{"compound": "CdAsP", "space_group": "C2, no. 5", "method": "r²SCAN", "V/N [Å³ per atom]": 21.5}